## Re at the Σ13 (431)[-111] symmetric tilt grain boundary in bcc Mo, substituting on the most open Mo site, one solute atom per 1.01 nm²
r2SCAN results
remark: this method missed its lab check
impurity segregation energy with respect to the substitutional position in bulk Mo (negative = attractive): 0.11 eV